With DFT (PBEsol), we obtain for a neutral Sr interstitial in RaSrBr4 [R-3m] (24-atom cell) (remark: doubtful: the moment doesn't fit the electron count, so bands are partly filled on this k-mesh) a net spin magnetization integrated over the cell of 1.75 Bohr magnetons and a largest on-site spin moment of 0.227 Bohr magnetons.